Computed values

We ran r2SCAN+rVV10 on the tetragonal (P42/nmc) phase of ZrO2 doped with Sr on 3.12% of cation sites, with 1.56% of the O sites vacant for charge compensation (clamped to the polar phase's (001) plane at -2% biaxial strain, in its own lowest orientation, one quasi-random Zr31SrO63 cell) (remark: this method missed its lab check) and found that its total energy relative to the ferroelectric orthorhombic (Pca2_1) film is 14.0 meV per formula unit.

When the tetragonal (P42/nmc) phase of ZrO2 doped with Mg on 3.12% of cation sites, with 1.56% of the O sites vacant for charge compensation (clamped to the polar phase's (001) plane at -3% biaxial strain, in its own lowest orientation, one quasi-random Zr31MgO63 cell) is calculated with PBEsol (remark: the same calculation in r2SCAN+rVV10 missed its lab check), the total energy relative to the ferroelectric orthorhombic (Pca2_1) film is -19.5 meV per formula unit.

We ran HSE06 on r2SCAN+rVV10 geometries on monoclinic (P21/c) ZrO2 (clamped to the polar phase's (111) plane at -3% biaxial strain, in its own lowest orientation) (remark: not checked against measurements) and found that its total energy relative to the ferroelectric orthorhombic (Pca2_1) film is -9.3 meV per formula unit.

We ran LDA on cerium-doped ZrO2 in the polar Pca2_1 phase, Ce on 6.25% of cation sites (clamped to the polar phase's (111) plane at -2% biaxial strain, in its own lowest orientation, one quasi-random Zr30Ce2O64 cell) (remark: not checked against measurements) and found that its total energy relative to the ferroelectric orthorhombic (Pca2_1) film is -0.3 meV per formula unit.

We ran r2SCAN+rVV10 on Gd-doped monoclinic ZrO2 (P21/c) with Gd on 6.25% of cation sites and charge-compensating vacancies on 1.56% of O sites (clamped to the polar phase's (001) plane at +2% biaxial strain, in its own lowest orientation, one quasi-random Zr30Gd2O63 cell) (remark: not checked against measurements) and found that its total energy relative to the ferroelectric orthorhombic (Pca2_1) film is -54.1 meV per formula unit.

We ran r2SCAN+rVV10 on the antipolar Pbca phase of Hf0.5Zr0.5O2 with Ca substituted on 3.12% of the cation sites and 1.56% of the O sites vacant for charge compensation (clamped to the polar phase's (111) plane at +1% biaxial strain, in its own lowest orientation, one quasi-random Zr16Hf15CaO63 cell) (remark: not checked against measurements) and found that its total energy relative to the ferroelectric orthorhombic (Pca2_1) film is -9.0 meV per formula unit.

When the tetragonal (P42/nmc) phase of Hf0.5Zr0.5O2 doped with Gd on 6.25% of cation sites, with 1.56% of the O sites vacant for charge compensation (clamped to the polar phase's (111) plane at +1% biaxial strain, in its own lowest orientation, one quasi-random Hf15Zr15Gd2O63 cell) is calculated with PBEsol (remark: the same calculation in r2SCAN+rVV10 missed its lab check; the tetragonal cell is distorted, and is tetragonal only on average), the total energy relative to the ferroelectric orthorhombic (Pca2_1) film is 19.1 meV per formula unit.

When monoclinic (P21/c) ZrO2 with Sc on 6.25% of the cation sites and compensating vacancies on 1.56% of the O sites (clamped to the polar phase's (001) plane at -3% biaxial strain, in its own lowest orientation, one quasi-random Zr30Sc2O63 cell) is calculated with r2SCAN (remark: not checked against measurements), the total energy relative to the ferroelectric orthorhombic (Pca2_1) film is -39.3 meV per formula unit.

When the antipolar Pbca phase of Hf0.5Zr0.5O2 with Sc substituted on 6.25% of the cation sites and 1.56% of the O sites vacant for charge compensation (clamped to the polar phase's (001) plane at +3% biaxial strain, in its own lowest orientation, one quasi-random Hf15Zr15Sc2O63 cell) is calculated with HSE06 on r2SCAN+rVV10 geometries (remark: not checked against measurements), the total energy relative to the ferroelectric orthorhombic (Pca2_1) film is -14.9 meV per formula unit.

We ran LDA on m-HfO2 (P21/c) (clamped to the polar phase's (101) plane at -3% biaxial strain, in its own lowest orientation) (remark: not checked against measurements; the monoclinic phase is strongly distorted) and found that its total energy relative to the ferroelectric orthorhombic (Pca2_1) film is 2.6 meV per formula unit.

We ran r2SCAN on tetragonal (P42/nmc) ZrO2 with Ba on 3.12% of the cation sites and compensating vacancies on 1.56% of the O sites (clamped to the polar phase's (111) plane at -3% biaxial strain, in its own lowest orientation, one quasi-random Zr31BaO63 cell) (remark: the same calculation in r2SCAN+rVV10 missed its lab check; the tetragonal cell is distorted, and is tetragonal only on average) and found that its total energy relative to the ferroelectric orthorhombic (Pca2_1) film is -43.3 meV per formula unit.

We ran HSE06 on r2SCAN+rVV10 geometries on titanium-doped ZrO2 in the polar Pca2_1 phase, Ti on 6.25% of cation sites (clamped to the polar phase's (111) plane at 0% biaxial strain, in its own lowest orientation, one quasi-random Zr30Ti2O64 cell) (remark: not checked against measurements) and found that its total energy relative to the ferroelectric orthorhombic (Pca2_1) film is 0.0 meV per formula unit.

When antipolar Pbca-Hf0.5Zr0.5O2 with 6.25% of the host cations replaced by cerium (clamped to the polar phase's (111) plane at +2% biaxial strain, in its own lowest orientation, one quasi-random Hf15Zr15Ce2O64 cell) is calculated with r2SCAN+rVV10 (remark: not checked against measurements), the total energy relative to the ferroelectric orthorhombic (Pca2_1) film is -7.0 meV per formula unit.

When polar orthorhombic HfO2 (space group 29) with cation-site Sr at 3.12% and compensating O vacancies on 1.56% of the O sublattice (clamped to the polar phase's (111) plane at +2% biaxial strain, in its own lowest orientation, one quasi-random Hf31SrO63 cell) is calculated with PBEsol (remark: not checked against measurements), the total energy relative to the ferroelectric orthorhombic (Pca2_1) film is 0.0 meV per formula unit.

We ran PBEsol on the antipolar Pbca phase of Hf0.5Zr0.5O2 with La substituted on 6.25% of the cation sites and 1.56% of the O sites vacant for charge compensation (clamped to the polar phase's (001) plane at 0% biaxial strain, in its own lowest orientation, one quasi-random Hf15Zr15La2O63 cell) (remark: not checked against measurements) and found that its total energy relative to the ferroelectric orthorhombic (Pca2_1) film is -6.2 meV per formula unit.

We ran PBEsol on antipolar Pbca-Hf0.5Zr0.5O2 with 6.25% of the host cations replaced by titanium (clamped to the polar phase's (001) plane at -3% biaxial strain, in its own lowest orientation, one quasi-random Hf15Zr15Ti2O64 cell) (remark: not checked against measurements) and found that its total energy relative to the ferroelectric orthorhombic (Pca2_1) film is -81.5 meV per formula unit.

When m-phase Hf0.5Zr0.5O2 (P21/c) with a germanium content of 6.25% of all cations (clamped to the polar phase's (111) plane at -2% biaxial strain, in its own lowest orientation, one quasi-random Hf15Zr15Ge2O64 cell) is calculated with r2SCAN (remark: not checked against measurements; the monoclinic phase is strongly distorted), the total energy relative to the ferroelectric orthorhombic (Pca2_1) film is -39.1 meV per formula unit.

When Ca-doped monoclinic HfO2 (P21/c) with Ca on 3.12% of cation sites and charge-compensating vacancies on 1.56% of O sites (clamped to the polar phase's (111) plane at 0% biaxial strain, in its own lowest orientation, one quasi-random Hf31CaO63 cell) is calculated with r2SCAN (remark: not checked against measurements; the monoclinic phase is strongly distorted), the total energy relative to the ferroelectric orthorhombic (Pca2_1) film is 27.3 meV per formula unit.

When Y-doped monoclinic Hf0.5Zr0.5O2 (P21/c) with Y on 6.25% of cation sites and charge-compensating vacancies on 1.56% of O sites (clamped to the polar phase's (111) plane at +2% biaxial strain, in its own lowest orientation, one quasi-random Hf15Zr15Y2O63 cell) is calculated with HSE06 on r2SCAN+rVV10 geometries (remark: not checked against measurements), the total energy relative to the ferroelectric orthorhombic (Pca2_1) film is 1.8 meV per formula unit.

We ran r2SCAN+rVV10 on Al-doped monoclinic HfO2 (P21/c) with Al on 6.25% of cation sites and charge-compensating vacancies on 1.56% of O sites (clamped to the polar phase's (111) plane at +1% biaxial strain, in its own lowest orientation, one quasi-random Hf30Al2O63 cell) (remark: not checked against measurements; the monoclinic phase is strongly distorted) and found that its total energy relative to the ferroelectric orthorhombic (Pca2_1) film is 31.1 meV per formula unit.

When monoclinic (P21/c) Hf0.5Zr0.5O2 with Ga on 6.25% of the cation sites and compensating vacancies on 1.56% of the O sites (clamped to the polar phase's (111) plane at +2% biaxial strain, in its own lowest orientation, one quasi-random Hf15Zr15Ga2O63 cell) is calculated with HSE06 on r2SCAN+rVV10 geometries (remark: not checked against measurements), the total energy relative to the ferroelectric orthorhombic (Pca2_1) film is 5.8 meV per formula unit.

We ran r2SCAN+rVV10 on non-polar orthorhombic (Pbcn) HfO2 with Ti on 6.25% of the cation sites (clamped to the polar phase's (111) plane at +3% biaxial strain, in its own lowest orientation, one quasi-random Hf30Ti2O64 cell) (remark: not checked against measurements) and found that its total energy relative to the ferroelectric orthorhombic (Pca2_1) film is 12.2 meV per formula unit.

We ran HSE06 on r2SCAN+rVV10 geometries on antipolar orthorhombic (Pbca) HfO2 with Ba on 3.12% of the cation sites and compensating vacancies on 1.56% of the O sites (clamped to the polar phase's (001) plane at +3% biaxial strain, in its own lowest orientation, one quasi-random Hf31BaO63 cell) (remark: not checked against measurements) and found that its total energy relative to the ferroelectric orthorhombic (Pca2_1) film is -23.9 meV per formula unit.

We ran r2SCAN+rVV10 on the tetragonal (P42/nmc) phase of ZrO2 doped with Ca on 3.12% of cation sites, with 1.56% of the O sites vacant for charge compensation (clamped to the polar phase's (001) plane at -1% biaxial strain, in its own lowest orientation, one quasi-random Zr31CaO63 cell) (remark: this method missed its lab check) and found that its total energy relative to the ferroelectric orthorhombic (Pca2_1) film is 13.9 meV per formula unit.

We ran PBEsol on tetragonal Hf0.5Zr0.5O2 (P42/nmc) (clamped to the polar phase's (001) plane at 0% biaxial strain, in its own lowest orientation, one quasi-random Hf16Zr16O64 cell) (remark: the same calculation in r2SCAN+rVV10 missed its lab check) and found that its total energy relative to the ferroelectric orthorhombic (Pca2_1) film is 56.3 meV per formula unit.

When polar orthorhombic ZrO2 (space group 29) with cation-site Y at 6.25% and compensating O vacancies on 1.56% of the O sublattice (clamped to the polar phase's (111) plane at +1% biaxial strain, in its own lowest orientation, one quasi-random Zr30Y2O63 cell) is calculated with r2SCAN+rVV10 (remark: not checked against measurements), the total energy relative to the ferroelectric orthorhombic (Pca2_1) film is 0.0 meV per formula unit.

When the tetragonal (P42/nmc) phase of Hf0.5Zr0.5O2 doped with Al on 6.25% of cation sites, with 1.56% of the O sites vacant for charge compensation (clamped to the polar phase's (001) plane at 0% biaxial strain, in its own lowest orientation, one quasi-random Hf15Zr15Al2O63 cell) is calculated with LDA (remark: the same calculation in r2SCAN+rVV10 missed its lab check; the tetragonal cell is distorted, and is tetragonal only on average), the total energy relative to the ferroelectric orthorhombic (Pca2_1) film is 9.5 meV per formula unit.

When tetragonal (P42/nmc) ZrO2 with Ge on 6.25% of the cation sites (clamped to the polar phase's (001) plane at 0% biaxial strain, in its own lowest orientation, one quasi-random Zr30Ge2O64 cell) is calculated with LDA (remark: the same calculation in r2SCAN+rVV10 missed its lab check), the total energy relative to the ferroelectric orthorhombic (Pca2_1) film is -16.4 meV per formula unit.

When Mg-doped monoclinic Hf0.5Zr0.5O2 (P21/c) with Mg on 3.12% of cation sites and charge-compensating vacancies on 1.56% of O sites (clamped to the polar phase's (111) plane at +2% biaxial strain, in its own lowest orientation, one quasi-random Zr16Hf15MgO63 cell) is calculated with LDA (remark: not checked against measurements), the total energy relative to the ferroelectric orthorhombic (Pca2_1) film is -13.2 meV per formula unit.

When antipolar Pbca-HfO2 with 6.25% of the host cations replaced by cerium (clamped to the polar phase's (001) plane at -3% biaxial strain, in its own lowest orientation, one quasi-random Hf30Ce2O64 cell) is calculated with LDA (remark: not checked against measurements), the total energy relative to the ferroelectric orthorhombic (Pca2_1) film is -88.8 meV per formula unit.

We ran r2SCAN+rVV10 on m-phase HfO2 (P21/c) with a silicon content of 6.25% of all cations (clamped to the polar phase's (111) plane at +1% biaxial strain, in its own lowest orientation, one quasi-random Hf30Si2O64 cell) (remark: not checked against measurements; the monoclinic phase is strongly distorted) and found that its total energy relative to the ferroelectric orthorhombic (Pca2_1) film is 11.1 meV per formula unit.

We ran r2SCAN on monoclinic (P21/c) Hf0.5Zr0.5O2 with Si on 6.25% of the cation sites (clamped to the polar phase's (111) plane at -2% biaxial strain, in its own lowest orientation, one quasi-random Hf15Zr15Si2O64 cell) (remark: not checked against measurements; the monoclinic phase is strongly distorted) and found that its total energy relative to the ferroelectric orthorhombic (Pca2_1) film is -39.2 meV per formula unit.